First-principles data

## SiSn (Pmm2), Vac_Si^× (site 6 of 6), supercell of 24 atoms
hybrid DFT (HSE06) results
calculated energy gap between occupied and unoccupied states: 0.000 eV

## Ca3N (P63/mcm), Vac_N^×, supercell of 24 atoms, under calcium-rich conditions
SOGGA results
remark: doubtful: it includes the strain energy of another functional's geometry
formation energy E_f: 0.2 eV

## PdAl2 (Fm-3m), Pt substituting for Pd, 25% Pt
DFT (r2SCAN) results
lattice constant a: 5.900 Å
⟨d_NN⟩ (dopant site, 8-fold coordination): 2.551 Å
volume change per atom: -0.120 %

## Sb4STe5 (Cm), ultrathin sheet, 2L
r2SCAN+D4 results
energy of cleavage: 0.3 J m-2

## Ga4Pd2Cu2Y3 (Cm)
PET-MAD-S 1.6 (machine-learned potential) results
K_0: 94 GPa

## HfIn2, (001) film, about 13 Å thick, with Al for the outermost In
DFT (PBEsol) results
workfunction: 4.0 eV

## Ga2Pd8Ge (Immm), Vac_Pd^× (next to 2 Ga, 2 Ge and 7 Pd), 33-atom cell, μ_i = μ_i(pure element)
SevenNet-l3i5 (machine-learned potential) results
formation energy E_f: 0.7 eV

## SnTi2NbS8 (C2)
rVV10 results
wavenumber of the lowest-lying optical phonon at the Brillouin zone centre (negative if imaginary): -64.65 cm-1

## clinopyroxene ZnCaGe2O6(0 0 1), d_slab = 10.5 Å
hybrid DFT (HSE06) results
CBM depth below vacuum: 3.0 eV

## YAgIn5 (P4/mmm)
HSE12s results
density of states N(E) averaged over approximately E_F ± 0.4 eV: 0.369 states/eV per atom

## Ga4Co3 (R-3m), Ru_Co (11-fold site), 1 out of 12
DFT (LDA) results
density of states N(E) averaged over approximately E_F ± 0.4 eV: 0.705 states/eV per atom

## tetragonal molybdenum dioxide(1 0 1), d_slab = 10.4 Å
DFT (r2SCAN) results
remark: doubtful: differences from other cells or methods may come from unequal k-meshes, smearings or other settings
max. atomic spin moment m_s: 1.379 μB

## NiBiF6 (R-3), Cd_Ni, 1 out of 4
DFT (LDA) results
remark: doubtful: it includes the strain energy of another functional's geometry
energy of substitution: -1.3 eV

## HfZrSe2Te2 (C2/m)
r2SCAN+D3(BJ) results
density of states N(E) averaged over approximately E_F ± 0.4 eV: 0.229 states/eV per atom

## HfS (I41md), (110) surface, 13.1 Å film
hybrid DFT (HSE06) results
calculated bandgap: 0.3 eV

## La2RbCsO4 (P-6m2), Vac_Cs^×, 32-atom cell, μ_i = μ_i(pure element)
DFT (r2SCAN) results
formation energy E_f: 3.2 eV